crystal	symmetry	functional	remark	calculated bandgap [eV]
orthorhombic Dy2NCl3	Pbcn	DD-RSH-CAM	4f levels left out	5.94
tetragonal MgZnTe2	I-42d	DD-RSH-CAM with spin-orbit coupling	-	3.06
rhombohedral BaMn(BO3)2	R-3	HSE06	-	3.46
Ge4SbTe3	R-3m	r2SCAN+rVV10	-	0.00
monoclinic Bi3O4(NO3)2	P2	optB86b-vdW	-	0.53
monoclinic Cu2BeSiTe4	Pc	HSE06	-	1.31
orthorhombic BaLaYSiO3N2	Fmmm	r2SCAN	-	2.05
Li3Mn2N2	Pmma	HSE06	-	0.00
tetragonal Na2ThOs4Si2P2	I4/mmm	HSE06	-	0.00
Hf2B2O7	Pnma	HSE06	-	6.57
monoclinic Li4Ca3Si2N6	C2/m	DD-r2SCANH	-	4.59
Mg2HfTiN4	C2	an optimally tuned hybrid with spin-orbit coupling	-	1.81